First-principles data

According to HSE06 on r²SCAN geometries, an O atom (neighbours Ga at 1.87 Å (which has 3 O), Ga at 2.00 Å (5 O), In at 2.07 Å (4 O); 2.39 Å from the defect) at an O vacancy (charge +1; the missing O was bonded to 2 In, 1 Ga and 1 Zn; nearest metals Ga at 1.7 Å, In at 2.4 Å, Zn at 2.6 Å, In at 2.8 Å and Zn at 3.2 Å) in InGaZnO4 in the amorphous state (remark: a learned potential made the glass; this form is never the stable one in HSE06) has a site-projected s spin magnetisation (PAW sphere) of 0.007 electrons and an atomic p spin population (PAW sphere) of 0.061 electrons.

At the LAK on r²SCAN geometries level, an O atom (neighbours Zn at 1.95 Å (which has 4 O), Zn at 1.96 Å (4 O), Zn at 1.97 Å (5 O), Zn at 2.08 Å (5 O); 2.37 Å from the defect) at interstitial H (charge 0; as H on metal; nearest metals Zn at 1.9 Å, Zn at 1.9 Å, Zn at 2.8 Å, Ga at 2.9 Å and Ga at 3.4 Å) in amorphous GaZnO_x (Ga/Zn = 1/2) (remark: a learned potential made the glass; the structure isn't a minimum in HSE06; this form is never the stable one in HSE06) shows a site-projected s spin magnetisation (PAW sphere) of 0.007 electrons and an atomic p spin population (PAW sphere) of 0.169 electrons.